Calculated properties

1. sinoite (Si₂N₂O), B_Si, charge 0, spin 1/2, about C1 symmetry, nucleus: N with 1 B at 1.70 Å and 2 Si at 1.79 to 1.81 Å, with the most spin: HSE06 p-projected spin magnetization within the atom's PAW sphere 0.516 electrons
2. contact between the (111) face of face-centered cubic rhodium and the (0001) face of NbSi₂ in the C40 structure, bottom → top, 3:1 surface cells, ε_max = 1.5%, close-packed rows ∥: PBEsol + Landauer transport (remark: the same calculation in r2SCAN missed its lab check on sharp joins of pure metals; an idealized interface) resistance–area product (RA) 2.69 fΩ m², mean electron reflectance for upward incidence from the lower Rh 89.2 %, R̄ (incident from the upper NbSi₂) 36.1 %, Landauer conductance per unit area 0.2329 ×10¹⁵ S/m²
3. Ta in Im3̄m, randomly placed interstitial H atoms, mean over directions with stationary atoms, 12.0 defects for every 100 sites of the host lattice: LDA + Kubo-Greenwood on PBEsol geometries (remark: not checked against measurements) residual resistivity ρ_0 7.8 micro-ohm cm, residual resistivity per unit defect concentration 0.65 μΩ cm per % of sites
4. reaction H2* + F* → HF* + H* on Si-terminated hexagonal MoSi2(10-11): r2SCAN+rVV10//rev-vdW-DF2 (remark: not checked against measurements) ΔE_rxn (species adsorbed separately) 0.58 eV
5. gas-phase reaction Ga(mmp)3 → Ga(mmp)2 + mmp, mmp: 1-methoxy-2-methyl-2-propoxo: a collision-limit estimate on ωB97M(2)//PBE0-D3(BJ) (remark: not checked against measurements) upper limit of log10 k∞ (k∞ in s⁻¹) at 200 °C -23.8, upper limit of log10 k∞ (k∞ in s⁻¹) at 300 °C -15.8, upper limit of log10 k∞ (k∞ in s⁻¹) at 400 °C -10.2
6. bare (010) face of beta-phase Ga₂O₃, ligand transfer O* + SOCl2 → O-SOCl* + Cl*, which hands Cl to a top Ga atom (originally bonded to 3 O), lateral cell area of 1.37 nm²: HSE06-D3(BJ)//r2SCAN+rVV10 (remark: not checked against measurements; a barrierless path may exist; the surface is metastable, as it has a lower form) ΔE‡ relative to the adsorbed state 0.06 eV, energy of the transition state relative to the isolated reactants -1.19 eV, backward reaction barrier 2.10 eV
7. Pt-for-Ta substitution in amorphous Ta₄N₅, average over sites: PBEsol on r2SCAN geometries (remark: not checked against measurements; a learned potential made the glass) substitution energy with bulk Pt and bulk Ta as reference states 2.47 eV
8. single Ir adatom on the Ir(110) surface: transition-state theory on r2SCAN+rVV10 with PBEsol's prefactor (remark: this method missed its lab check on barriers; the program warned about an electronic state; the slab's magnetism may be an artefact) adatom hop rate per path along the second-easiest diffusion direction at 25 °C 9.4e-16 s⁻¹, adatom hop rate per path along the second-easiest diffusion direction at 100 °C 2.5e-10 s⁻¹, adatom hop rate per path along the second-easiest diffusion direction at 250 °C 0.00040 s⁻¹, adatom hop rate per path along the second-easiest diffusion direction at 400 °C 1.1 s⁻¹
9. Cl* on clean In₀.₅Ga₀.₅As(110), surface concentration 0.69E14 cm-2: HSE06-D3//r2SCAN+rVV10 (remark: the same calculation in r2SCAN+rVV10 missed its lab check; the alloy is an ordered stand-in) adsorption energy (negative if bound) -2.61 eV, E_ads (vs. ½ Cl₂) -1.29 eV
10. gaseous MoF4(NH2), name: amidotetrafluoromolybdenum: binary-encounter-Bethe (BEB) theory on Hartree-Fock orbitals with an ωB97M-V threshold (remark: not checked against measurements; Hartree-Fock's electronic state may differ from DFT's) total electron-impact ionization cross section at 10 eV 0.00354 Å², total electron-impact ionization cross section at 12 eV 0.113 Å², total electron-impact ionization cross section at 15 eV 0.329 Å², total electron-impact ionization cross section at 20 eV 1.19 Å², total electron-impact ionization cross section at 30 eV 4.10 Å², total electron-impact ionization cross section at 50 eV 7.28 Å²
11. clean MgO(100), C atom (bonded to H and 2 C) of intact adsorbed acetylacetone (enol), areal coverage of 0.71 per square nanometer: r2SCAN+rVV10 (remark: at best metastable, as a reacted form is lower) C–H bond length 1.08 Å, lower end of the C–C bond-length range 1.37 Å, longest C–C bond length 1.42 Å, z − z(top heavy atom of the adsorbate-free surface) 3.5 Å
12. amorphous SiO2 with 4.1 OH per nm², reaction O-H* + Ta(NMe2)5 → O-Ta(NMe2)4* + HNMe2 (Ta(NMe2)5 = pentakis(dimethylamido)tantalum) at a full inhibitor layer of acetic acid (bound by AcOH + OH* → C2H3O2* + H2O; 3.4 per nm²), less one molecule per cell,, 1.45 nm² cell, gas at 10 Pa: transition-state theory on HSE06-D3(BJ)//r2SCAN+rVV10 (remark: not checked against measurements; from a constrained structure, not a true saddle; one patch of a glass that a learned potential made; the slab has a lower form; with estimated vibrations) Arrhenius activation energy of the reaction from the adsorbed state at 250 °C 0.41 eV, log10 of the rate constant from the adsorbed state in s⁻¹ at 250 °C 8.8, decadic logarithm of the reaction probability per incident molecule at 250 °C -6.3
13. one Pb atom on free-standing pristine monolayer 1H-WS2: rev-vdW-DF2 on r2SCAN+rVV10 geometries (remark: the same calculation in r2SCAN+rVV10 missed its lab check) E_ads at the most favorable site, referenced to the isolated atom, positive for binding 0.99 eV, relative energy of the permeation transition state (reference: isolated atom) 7.12 eV
14. monoclinic HfO₂ in P2₁/c, nearest-neighbor Va_O–La_Hf pair, charge 0, spin 1/2, on the O site with 3 Hf at a mean 2.08 Å, about C1 symmetry, nucleus: O with 4 Hf at 2.15 to 2.29 Å, 2.17 Å from the atom with the most spin: r2SCAN on HSE06 geometries (remark: in a test radical the isotropic part was over 25% off the all-electron value) a_iso(¹⁷O) -22.7 MHz, ¹⁷O axial hyperfine parameter b with A∥ = a + 2b -5.87 MHz
15. aqueous oxidation of the Si-Si bond of SiH3-SiH3 (a cluster model of silicon) by H2SO5, +3 explicit H2O, [preassociated etchant] = 1 M, one-step oxidation: LC-ωPBE-D3(BJ)/SMD//B3LYP-D4 (remark: this method missed its lab check; the change with temperature is unreliable) log10 of the pseudo-first-order Eyring rate constant per bond in s⁻¹ at 80 °C and 1 mol/L preassociated etchant -11.1, log10 of the pseudo-first-order Eyring rate constant per bond in s⁻¹ at 130 °C and 1 mol/L preassociated etchant -9.1
16. AlH3(N(CH3)3) adsorbed on Al-terminated RuAl(100) precovered with 16.7 O per nm², simulation cell of 1.07 nm² in the surface plane: rev-vdW-DF2 (remark: the surface itself rearranges; the layer rearranges into a lower form than its reference; an adsorbed state may be short-lived; it may split as it lands; the layer has a lower arrangement that the search missed) sum of net atomic Bader charges over the adsorbate 0.04 e, work-function difference between the surface with and without the adsorbate 0.62 eV, highest harmonic vibrational frequency of the adsorbate 3060 cm⁻¹